DFT results

According to PBEsol+DMFT, a Co atom occupying a Cu lattice site (Co_Cu) in wurtzite-stannite MgCu2SiSe4 (1 of 8 replaced) has a largest long-lived d-shell local moment in the paramagnetic state of 1.936 μ_B and a largest equal-time local magnetic moment of any d shell of 1.990 μ_B. At the PBEsol+DMFT level, a slab model of the (110) surface of CrZn4 (≈13-Å-thick layer, film plane {210} in the underlying cubic frame) shows a largest long-lived d-shell local moment in the paramagnetic state of 3.487 μ_B and a largest equal-time local magnetic moment of any d shell of 3.684 μ_B. At the PBEsol+DMFT level, FeCoAl (space group No. 156) shows a largest long-lived d-shell local moment in the paramagnetic state of 2.419 μ_B and a largest equal-time local magnetic moment of any d shell of 2.675 μ_B. According to PBEsol+DMFT, a sheet of FeTa2S6 (space group C2/m) (1 layer) has a largest long-lived d-shell local moment in the paramagnetic state of 2.117 μ_B and a largest equal-time local magnetic moment of any d shell of 2.399 μ_B. According to PBEsol+DMFT, CsRu2As2 (space group No. 139) has a largest long-lived d-shell local moment in the paramagnetic state of 0.137 μ_B, a largest equal-time local magnetic moment of any d shell of 1.503 μ_B and a quasiparticle mass enhancement of 1.190. At the PBEsol+DMFT level, a neutral Pt monovacancy (V_Pt) (site 2 of 4) in La2MnPt9 (space group No. 123) (24-atom simulation cell) shows a largest long-lived d-shell local moment in the paramagnetic state of 4.015 μ_B and a largest equal-time local magnetic moment of any d shell of 4.105 μ_B. According to PBEsol+DMFT, MnFeZrSi2 (space group I-4m2) has a largest long-lived d-shell local moment in the paramagnetic state of 2.564 μ_B and a largest equal-time local magnetic moment of any d shell of 2.945 μ_B. At the PBEsol+DMFT level, neutral Li at an interstitial site (Li_i) in TlNiGaF6 (space group No. 149) (27-atom simulation cell) shows a largest long-lived d-shell local moment in the paramagnetic state of 1.947 μ_B and a largest equal-time local magnetic moment of any d shell of 1.961 μ_B. At the PBEsol+DMFT level, a Pb atom occupying a Co lattice site (Pb_Co) in CuCoGaO4 (space group No. 74) (1 of 4 replaced) (remark: not the ground state) shows a largest long-lived d-shell local moment in the paramagnetic state of 3.836 μ_B and a largest equal-time local magnetic moment of any d shell of 3.857 μ_B. At the PBEsol+DMFT level, a N atom occupying an O lattice site (N_O) (site 1 of 4) in HfW2RuO8 (space group No. 35) (1 of 16 replaced) shows a largest long-lived d-shell local moment in the paramagnetic state of 0.040 μ_B and a largest equal-time local magnetic moment of any d shell of 1.313 μ_B. According to PBEsol+DMFT, the (110) TaMnCo2 surface (space group No. 225) (6.2 Å thick) has a largest long-lived d-shell local moment in the paramagnetic state of 3.792 μ_B and a largest equal-time local magnetic moment of any d shell of 3.905 μ_B. At the PBEsol+DMFT level, Fe6AlGe (space group No. 187) shows a largest long-lived d-shell local moment in the paramagnetic state of 1.585 μ_B and a largest equal-time local magnetic moment of any d shell of 2.241 μ_B. According to PBEsol+DMFT, a Rh atom occupying a W lattice site (Rh_W) in tetragonal tungstic oxide (space group No. 130) (12.5% Rh-doped) has a largest long-lived d-shell local moment in the paramagnetic state of 1.315 μ_B and a largest equal-time local magnetic moment of any d shell of 1.902 μ_B. According to PBEsol+DMFT, the (100) PdNi4 surface (space group No. 12) (7.2 Å thick) has a largest long-lived d-shell local moment in the paramagnetic state of 0.790 μ_B, a largest equal-time local magnetic moment of any d shell of 1.044 μ_B and a quasiparticle mass enhancement of 3.311. At the PBEsol+DMFT level, a Pt atom occupying a Pd lattice site (Pt_Pd) (next to 2 Cr, 8 Pd and 2 Zn) in CrPd6Zn (space group No. 47) (1 of 24 replaced) shows a largest long-lived d-shell local moment in the paramagnetic state of 4.082 μ_B and a largest equal-time local magnetic moment of any d shell of 4.212 μ_B. At the PBEsol+DMFT level, a S atom occupying an O lattice site (S_O) (site 3 of 3) in LiRuPb2O6 (space group No. 14) (1 of 24 replaced) shows a largest long-lived d-shell local moment in the paramagnetic state of 1.170 μ_B and a largest equal-time local magnetic moment of any d shell of 1.928 μ_B. According to PBEsol+DMFT, a neutral Te monovacancy (V_Te) in Ti2Te (space group No. 139) (27-atom simulation cell) has a largest long-lived d-shell local moment in the paramagnetic state of 0.321 μ_B and a largest equal-time local magnetic moment of any d shell of 1.712 μ_B. At the PBEsol+DMFT level, the (110) Heusler MnRu2Ga surface (6.3 Å thick) (remark: not the ground state) shows a largest long-lived d-shell local moment in the paramagnetic state of 3.528 μ_B and a largest equal-time local magnetic moment of any d shell of 3.709 μ_B. At the PBEsol+DMFT level, the (100) NbAu4 surface (space group No. 87) (9.6 Å thick) shows a largest long-lived d-shell local moment in the paramagnetic state of 0.650 μ_B, a largest equal-time local magnetic moment of any d shell of 1.925 μ_B and a quasiparticle mass enhancement of 1.287. At the PBEsol+DMFT level, V2NAs (space group No. 194) shows a largest long-lived d-shell local moment in the paramagnetic state of 0.342 μ_B and a largest equal-time local magnetic moment of any d shell of 1.848 μ_B. At the PBEsol+DMFT level, HfZrVTeSe5 (space group No. 1) shows a largest long-lived d-shell local moment in the paramagnetic state of 1.404 μ_B, a largest equal-time local magnetic moment of any d shell of 2.144 μ_B and a quasiparticle mass enhancement of 2.227. At the PBEsol+DMFT level, the (001) NiBi2O6 surface (space group No. 136) (9.8 Å thick) shows a largest long-lived d-shell local moment in the paramagnetic state of 0.053 μ_B and a largest equal-time local magnetic moment of any d shell of 1.228 μ_B. According to PBEsol+DMFT, a C atom occupying a N lattice site (C_N) (site 2 of 3) in Nb4VN5 (space group No. 187) (1 of 20 replaced) has a largest long-lived d-shell local moment in the paramagnetic state of 0.124 μ_B and a largest equal-time local magnetic moment of any d shell of 1.690 μ_B. At the PBEsol+DMFT level, a neutral Ru monovacancy (V_Ru) in Zr4RuPd (space group No. 123) (24-atom simulation cell) shows a largest long-lived d-shell local moment in the paramagnetic state of 0.078 μ_B and a largest equal-time local magnetic moment of any d shell of 1.485 μ_B. At the PBEsol+DMFT level, the (010) NaMn3O6 surface (space group No. 12) (8.4 Å thick) shows a largest long-lived d-shell local moment in the paramagnetic state of 3.875 μ_B and a largest equal-time local magnetic moment of any d shell of 3.973 μ_B. At the PBEsol+DMFT level, a Zr atom occupying a Ti lattice site (Zr_Ti) (15-fold site) in Ti3PtO (space group No. 140) (16.7% Zr-doped) shows a largest long-lived d-shell local moment in the paramagnetic state of 0.323 μ_B and a largest equal-time local magnetic moment of any d shell of 1.622 μ_B. According to PBEsol+DMFT, FeCo4Al5 (space group No. 123) has a largest long-lived d-shell local moment in the paramagnetic state of 0.465 μ_B and a largest equal-time local magnetic moment of any d shell of 1.668 μ_B. At the PBEsol+DMFT level, a neutral Ti monovacancy (V_Ti) in a sheet of GeTiTe3 (30-atom simulation cell) shows a largest long-lived d-shell local moment in the paramagnetic state of 0.334 μ_B and a largest equal-time local magnetic moment of any d shell of 1.562 μ_B. At the PBEsol+DMFT level, a Co atom occupying a Ni lattice site (Co_Ni) in nickel(II) oxalate (space group No. 14) (1 of 4 replaced) (remark: not the ground state) shows a largest long-lived d-shell local moment in the paramagnetic state of 2.877 μ_B and a largest equal-time local magnetic moment of any d shell of 2.900 μ_B. According to PBEsol+DMFT, Co4Ni3Cu3 (space group P3m1) has a largest long-lived d-shell local moment in the paramagnetic state of 0.967 μ_B and a largest equal-time local magnetic moment of any d shell of 1.643 μ_B. According to PBEsol+DMFT, a slab model of the (001) surface of ErTiGe (~8 Å thick, outermost Er replaced by Gd) has a largest long-lived d-shell local moment in the paramagnetic state of 0.399 μ_B, a largest equal-time local magnetic moment of any d shell of 1.656 μ_B and a quasiparticle mass enhancement of 1.411. At the PBEsol+DMFT level, Fe4Co3Ni9 (space group No. 166) shows a largest long-lived d-shell local moment in the paramagnetic state of 2.536 μ_B and a largest equal-time local magnetic moment of any d shell of 2.763 μ_B.